Calculated properties

Task: estimate the HSE06-D3(BJ)//r2SCAN+rVV10 with a ωB97M-V cluster correction result for the reaction Ga-O-H* + SiMe3(NMe2) → Ga-O-SiMe3* + HNMe2 (next cycle's ligand exchange; following O-H* + GaMe3 → O-GaMe2* + CH4 and then O-GaMe2* + H2O → O-GaMe(OH)* + CH4 and then O-GaMe(OH)* + H2O → O-Ga(OH)2* + CH4; the grafted Ga is bonded to one O and one OH of the surface) on (101) face of α-cristobalite (SiO2) bearing 4.9 single silanols (≡Si–OH) per square nanometre (1.63 nm² supercell) (remark: r2SCAN+rVV10 missed its lab check on barriers; a higher saddle may lie on the way; the barrier may be largely the molecule's release from another site; the starting surface has a lower form).
Answer: activation barrier (from the adsorbed state) 1.41 eV, transition-state energy (relative to the separated reactants) -0.06 eV and reverse barrier (from the adsorbed products) 1.10 eV

Q: What does r2SCAN+rVV10 give for a Si atom (bonded to N and 3 C; Si-N 1.75 Å, Si-C 1.86 to 1.88 Å) of intact adsorbed SiMe3(NHSiMe3) on clean (001) face of HfO2 in the monoclinic phase (at a coverage of 0.95/nm²) (remark: the surface is metastable, as it has a lower form; at best metastable, as a reacted form is lower; a bond of the surface opens)?
A: The height above the adsorbate-free surface's top heavy atom is 3.0 Å.

Q: What does r2SCAN+rVV10 give for the reaction In* + 3 F* + 2 iPrOH(g) → In vacancy + InF(OiPr)2(g) + 2 HF(g) at a top In atom (originally bonded to 6 F) on InF3(01-12) slab (1.17 nm² surface cell) (remark: this method missed its lab check on which materials etch)?
A: The overall reaction energy per atom removed is 5.49 eV.

Task: estimate the PBEsol ΔSCF on r2SCAN+rVV10 geometries result for a surface O atom (bonded to 3 Y, and to Al of the adsorbate; 0.3 Å below the adsorbate-free surface's top heavy atom) beside the adsorbed product of the step O-H* + AlMe3 → O-AlMe2* + CH4 on hydroxylated bixbyite Y2O3(111), with 3.1 bridging OH per nm² (coverage 0.52 per nm²) (remark: its lab check passed, but had no case like this; the product may have lower forms).
Answer: core-level O 1s binding energy (from the vacuum level of the adsorbate-free surface, calibrated to one measured line) 533.82 eV and core-level O 1s binding-energy shift (relative to the substrate's own line) 0.68 eV

Task: estimate the r2SCAN meta-GGA result for an O atom (bonded to 2 In and 2 Zn; 3.97 Å from the defect) at an O vacancy with one H 3.8 Å away (charge -1; as H on metal; the missing O was bonded to 3 In and 1 Zn; the metals nearest to the vacant site are Zn at 1.8 Å, In at 1.8 Å, In at 2.2 Å, Zn at 2.9 Å and In at 3.2 Å) in amorphous InZnO_x (In/Zn = 2/1) (remark: such values missed their lab check; a learned potential made the glass; it may ionize in a larger cell; metals trap two of the electrons, and in HSE06 such forms are almost never as stable as charge +1; the sign means little, as η is near 1).
Answer: quadrupole coupling C_Q of ¹⁷O 3.18 MHz and field-gradient asymmetry η 0.91

Task: estimate the r2SCAN meta-GGA result for Cu_Ti in anatase TiO2 in I41/amd (spin-polarized, total moment 3 μB at charge state 0 and 2 μB at charge state -1) (remark: the same atoms are lower as another defect; the host also self-traps holes; from an extrapolated curve; such barriers missed their lab check, and real ones can be far lower).
Answer: classical capture barrier from the configuration-coordinate curves (hole capture at charge -1) 0.11 eV and Marcus capture barrier (hole capture at charge -1) 0.12 eV

Q: What does harmonic transition-state theory on RPBE//rev-vdW-DF2 give for the reaction Ir(C2H4)2(Cp)* → Ir(cyclo[CCHCHCHCH])(C2H4)2* + H* on Si-terminated IrSi(011) (axes b < a < c) (remark: the barrier may be far too high, as the path may not begin at the reactant's lowest pose; the reactant is unbound in this method, so this means little)?
A: The log10 of the forward rate constant in s⁻¹ (200 °C) is 5.0, the log10 of the forward rate constant in s⁻¹ (300 °C) is 6.5 and the log10 of the forward rate constant in s⁻¹ (400 °C) is 7.7.

Task: estimate the optB86b-vdW on r2SCAN geometries result for W on Hf's site in HfB2 in P6/mmm (remark: not checked against measurements; may not be converged with the cell's size).
Answer: solution energy (against bulk W and bulk Hf) 2.77 eV

Q: What does r2SCAN (VASP) give for O on Ge's site at the I3 (T2) stacking fault on (0001) in Ge in P63/mmc (charge 0)?
A: The Bader charge of O (on the site nearest the fault plane) is -1.2 e, the shortest O-Ge distance (on the site nearest the fault plane) is 1.857 Å, the displacement of O off its site (on the site nearest the fault plane) is 0.95 Å, the Bader charge of O (far from the fault) is -1.2 e, the shortest O-Ge distance (far from the fault) is 1.858 Å and the displacement of O off its site (far from the fault) is 0.92 Å.

Q: What does r2SCAN+rVV10//rev-vdW-DF2 give for Mo(PF3)6/Mo5Si3(110) (Si-terminated) (remark: the same calculation in rev-vdW-DF2 missed its lab check)?
A: The adsorption energy (negative if bound) is -0.59 eV and the formation energy (against Mo(s), HF(g), PH3(g) and H2(g)) is -13.34 eV.

Task: estimate the r2SCAN+rVV10//rev-vdW-DF2 result for the reaction Hf(MeCp)2(NH)* → Hf(MeCp)(NH)* + (MeCp)* on Hf/N-terminated HfN(100) (remark: this method puts whole depositions too far uphill; an adsorbate's ring lies on the surface, and has nearly left its metal).
Answer: reaction energy (each species adsorbed separately) -0.14 eV

Q: What does LAK on r2SCAN geometries give for an In atom (bonded to 6 O at 2.10 to 2.27 Å) in amorphous InGaO_x (In/Ga = 3/1) (quenched, defect-free, sample ID 5) (remark: such values missed their lab check, which had only other elements; a learned potential made the glass)?
A: The quadrupole coupling C_Q of ¹¹⁵In is 197 MHz.

Q: What does r2SCAN+rVV10 give for the band of the N-C stretch of CH3 bonded to N (one mode per cell) at the reacting site after the step NMe2* → NMe* + CH3* (earlier: NMe2 is adsorbed alone) on clean Mo(110) (cell area 1.1 nm²) (remark: not checked against measurements; the product may have lower forms)?
A: The infrared intensity (per cell, field normal to the surface) is 14 km/mol.

Task: estimate the r2SCAN+rVV10 result for the reaction H2O → OH* + H* (dissociative adsorption) on bare β-Ga2O3(010) (1.37 nm² cell) (remark: not checked against measurements).
Answer: adsorption energy before reaction (negative if bound) -1.75 eV, reaction energy (from the separated reactants to the product) -1.85 eV and reaction energy (from the separated reactants to the product, at the best site found) -2.69 eV

Task: estimate the DFT (PBEsol) result for vanadium impurity at the CSL Σ3 (112)[1-10] symmetric tilt boundary in face-centred cubic copper (areal solute density 1/0.63 nm⁻²) (remark: the same calculation in r2SCAN missed its lab check).
Answer: segregation energy from a substitutional site in bulk Cu (negative if bound) (most stable site) -0.09 eV

Task: estimate the HISS result for interstitial oxygen in amorphous indium gallium zinc oxide (In:Ga:Zn = 10:1:1) (at a site where it relaxes in charge state 0 to a peroxide ion, with O–In bonds of 2.17 and 2.21 Å on one O and 2.16 and 2.24 Å on the other) (remark: a learned potential made the glass; not checked against measurements, and a related check on crystals missed; a single hole may be bound too weakly; one site in one model; includes a lasting rearrangement of the glass).
Answer: transition level below conduction band (0/-1) 0.08 eV and transition level above valence band (0/-1) 2.87 eV

Task: estimate the RPBE//rev-vdW-DF2 result for the reaction Co(acac)3* → Co(acac)2* + acac* on Si-terminated CoSi2(111) precovered with 2.0 acac per nm² (1.49 nm² cell, acac: acetylacetonate) (remark: the surface itself rearranges; a lower path may have been missed; DFT didn't follow the whole path; the reactant is unbound in this method, so this means little).
Answer: activation barrier from the adsorbed reactant 3.57 eV

Task: estimate the PBEsol ΔSCF on HSE06 geometries result for a Si atom (bonded to 3 O at 1.61 to 1.65 Å and 1 Si at 2.38 Å; 1.4 Å from the defect's centre; 5.1 Å into the amorphous SiO2 from the interface) at an O vacancy (charge 0; 5.7 Å into the amorphous SiO2 from the interface) in a stack of o-phase Hf0.5Zr0.5O2(100) on an amorphous SiO2 layer (remark: atoms' shifts narrowly missed their lab check; one small model of the interface; the alloy is an ordered stand-in; the frozen core made Si's shifts 12% too large in test molecules).
Answer: core-level Si 2p binding-energy shift (relative to the mean line inside the amorphous SiO2 without the defect) -0.83 eV, initial-state part of the Si 2p shift (relative to the mean line inside the amorphous SiO2 without the defect) -0.35 eV and final-state (screening) part of the Si 2p shift (relative to the mean line inside the amorphous SiO2 without the defect) -0.48 eV

Task: estimate the r2SCAN on r2SCAN+rVV10 geometries result for the reaction Zr-O + CH3OH → Zr-OCH3 + H-O of one molecule with one Zr-O bond in ZrO₂ with an amorphous structure (for one 2.38 Å Zr–O linkage taken as typical, its attacked Zr having 6 bonds to O and its outgoing O bridging 4 Zr at 86°, 92° and 92° to the linkage) (remark: the same calculation in r2SCAN+rVV10 missed its lab check on reaction energies; a learned potential made the glass; other bonds change too; the search is unsure in glasses with a metal; the molecule splits at another bond first).
Answer: reaction energy (from the free gas and the empty glass, negative if favourable) 2.71 eV

Task: estimate the HSE06 on r2SCAN geometries result for Sc on Si's site at the Si core of the Lomer edge dislocation in SiC in F-43m (Burgers vector 1/2⟨110⟩, line along ⟨110⟩, glide plane (001), core structure: 5/7 ring, one defect per 12.3 Å of line) (remark: not checked against measurements; the crystal between the cell's cores is strongly sheared).
Answer: most stable charge state (at the core, Fermi level at mid-gap) -1 e, most stable charge state (in the bulk, Fermi level at mid-gap) -1 e, transition level above the bulk valence band (0/-1, at the core) 0.42 eV and transition level above the bulk valence band (0/-1, in the bulk) 0.57 eV

Task: estimate the RPBE on r2SCAN+rVV10 geometries result for a ferroelectric Pca2_1 ZrO2(111) film sandwiched between Ru(0001) electrodes under short-circuit conditions (6 cation planes thick, hcp Ru strained to fit the film, abrupt single-domain model, polarization counted from cubic fluorite, with 1/2 N added for each outermost cation at its top interface, polarized toward the top interface) (remark: not checked against measurements).
Answer: out-of-plane electric field in the film (negative if it opposes the polarization) 2.1 MV/cm

Q: What does DFT (PBEsol) give for the band of the symmetric Ru-N stretch of N bonded to two C and two Ru (mixed with the motion of the slab's own bonds; skeletal bend at N bonded to two C and two Ru; one mode per cell) at the reacting site after the step Ti(NMe2)4 → Ti(NMe2)3* + NMe2* on O/Ru(0001) at θ = 1/4 ML, hcp hollow sites, (2×2) (cell area 1.0 nm²) (remark: the product may have lower forms)?
A: The mean length of the stretching bonds is 2.104 Å.

Q: What does r2SCAN meta-GGA give for Pd_i diffusion in TaB2 in P6/mmm?
A: The Bader charge of Pd (at the transition state) is -0.63 e, the magnetic moment of Pd (at the transition state) is 0 μB, the relaxation volume (at the transition state) is 27.0 Å³, the shortest Pd-B distance (at the transition state) is 2.04 Å and the shortest Pd-Ta distance (at the transition state) is 2.24 Å.

Q: What does PBEsol ΔSCF on HSE06 geometries give for an In atom (bonded to 5 O at 2.04 to 2.35 Å; 2.5 Å from the defect's centre; 4.5 Å into the amorphous InGaZnO4 from the interface) at C on O's site with added H (charge +5; 5.2 Å into the amorphous InGaZnO4 from the interface) in a stack of a-SiO2/a-InGaZnO4 stack (remark: atoms' shifts narrowly missed their lab check; one small model of the interface; includes a wider rearrangement of the stack; an unsure alignment; atoms move off their sites)?
A: The core-level In 3d binding-energy shift (relative to the same atom without the defect) is 0.67 eV, the initial-state part of the In 3d shift (relative to the same atom without the defect) is 0.80 eV and the final-state (screening) part of the In 3d shift (relative to the same atom without the defect) is -0.13 eV.

Task: estimate the PBEsol on HSE06 geometries result for the Ge_C-Mg_C associate in C in Fd-3m (charge -1, spin 1/2, about Cs symmetry, nucleus: C with 4 C at 1.49 to 1.58 Å, 2.24 Å from the atom with the most spin, mean of 2 alike).
Answer: isotropic ¹³C hyperfine coupling a 35.1 MHz, axial ¹³C hyperfine coupling b (A∥ = a + 2b) 1.36 MHz and net spin on the atom (in its Voronoi cell) 0.018 electrons

Q: What does TASK give for N on O's site with added H near the interface of amorphous Al2O3 on amorphous InGaZnO4 (2.7 Å into the amorphous Al2O3 from interface 1) (remark: one site in one model; a metastable level in HSE06; the glass itself may hold the carrier; the same calculation in HSE06 missed its lab check)?
A: The transition level above valence band of amorphous InGaZnO4 (+1/0) is 0.28 eV.

Q: What does r2SCAN on r2SCAN+rVV10 geometries give for the reaction Mg-O + HCl → Mg-Cl + H-O of one molecule with one Mg-O bond in MgSiO3 (amorphous) (for cleavage of one typical Mg–O bond of length 2.1 Å, Mg center bound to 5 O, departing O bound to 1 Si and 3 Mg, angles at O of 89°, 94° and 141° to the bond) (remark: the same calculation in r2SCAN+rVV10 missed its lab check on reaction energies; a learned potential made the glass; other bonds change too; the search is unsure in glasses with a metal; the molecule falls apart with no barrier; includes a settling of the glass itself)?
A: The reaction energy (from the free gas and the empty glass, negative if favourable) is 0.22 eV.

Q: What does RPBE//r2SCAN+rVV10 give for a neutral As atom on C's site in H-terminated diamond(001)-(2×1) (1.01 nm² surface cell) (remark: r2SCAN+rVV10 missed its lab check; a carrier lies partly on the slab's underside; includes a rearrangement of the surface; its electronic state is in doubt; may include the trapping of the dopant's carrier)?
A: The segregation energy from the ninth atomic layer to the top atomic layer (negative if favourable) is -5.60 eV, the segregation energy from the ninth atomic layer to the second atomic layer (negative if favourable) is -4.29 eV and the segregation energy from the ninth atomic layer to the top atomic layer, with that site's H gone to the gas as ½ H2 (negative if favourable) is -7.91 eV.

Q: What does DD-RSH-CAM give for Au_Al in zinc-blende AlP?
A: The emission width at 300 K (electron capture at charge 0) is 0.28 eV.

Q: What does rev-vdW-DF2 give for the transition state for diffusion of Cl into the Ni-terminated δ-Ni2Si(100) surface (axes b < a < c, 1.9 Cl atoms/nm², between its most stable site on the surface and that 2.15 to 4.3 Å deep) (remark: a whole plane shifted sideways, so it may depend on the slab's size; the saddle leads to a state with a displaced host atom)?
A: The height of Cl above the clean surface's top atoms is -4.37 Å, the distance from Cl to the nearest Ni is 2.12 Å, the distance from Cl to the nearest Si is 2.15 Å and the Bader charge of Cl is -0.79 e.

Q: What does r2SCAN meta-GGA give for v_O in B1 MgO (spin-polarized, total moment 1 μB at charge state +1 and 0 μB at charge state 0) (remark: this method missed its lab check)?
A: The transition level above valence band (+1/0) is 3.09 eV and the transition level below conduction band (+1/0) is 2.60 eV.

Q: What does r2SCAN meta-GGA give for O interstitial adjacent to the Ga-terminated GaAs(001)/Al2O3 interface (0.7 Å into the GaAs from interface 2, the lower cation-terminated (001) face of GaAs against Al2O3, bonded to 4 Al at charge 0, bonded to 2 Al at charge -2, Fermi level at the VBM of GaAs, against O2 molecules) (remark: one site in one model; the defect moves or rebonds away from this site; not checked against measurements)?
A: The formation energy (charge 0) is -1.79 eV.